Calculated properties

crystal	space group	system	functional	remark	result
HfGe₂N₄	Fd3̄m	-	BLYP	-	hole eff. mass (directional harmonic avg.) 0.919 m_e
Bi8O8TeSe3	C2/m	-	r²SCAN+D4	doubtful	hole eff. mass (directional harmonic avg.) 0.458 m_e
SnMgO₂	Aem2	two-dimensional structure, 1-layer slab	rev-vdW-DF2	-	hole eff. mass (directional harmonic avg.) 1.613 m_e
Sc₄AlGaN₆	Cm	-	revPBE	-	hole eff. mass (directional harmonic avg.) 0.464 m_e; ΔH_mix relative to Sc₂AlN₃ (Cmc21) and Sc₂GaN₃ (Cmc21) 2.793 meV atom⁻¹
WMoS2Se2	Cm	-	PBE+D3(BJ)	-	hole eff. mass (directional harmonic avg.) 0.816 m_e
Ga₂Al₃PAs₄	I4̄m2	-	PBEsol	-	hole eff. mass (directional harmonic avg.) 0.193 m_e; Voigt–Reuss–Hill shear modulus 42.14 GPa; aggregate Young's modulus Y (VRH) 106.3 GPa; elastic modulus C11 139.0 GPa; elastic modulus C12 29.22 GPa
gallium monosulfide	R3̄m	two-dimensional structure, 3-layer stack	PBE+D3(BJ)	-	hole eff. mass (directional harmonic avg.) 4.499 m_e
HfSnSe₄	C2	-	PBEsol	doubtful	hole eff. mass (directional harmonic avg.) 0.623 m_e